Simulation summary

1. orthorhombic Ho2SiO4S (Pbcm, orthorhombic): r²SCAN relative change in cell parameter a (%) for a relative volume change of 1% 0.48, Δb/b (%) per 1% ΔV/V 0.22, percent change in lattice parameter c per 1% change in volume 0.30
2. rhombohedral NiMgO3 (R-3, rhombohedral): r2SCAN+U relative change in cell parameter a (%) for a relative volume change of 1% 0.29, percent change in lattice parameter c per 1% change in volume 0.42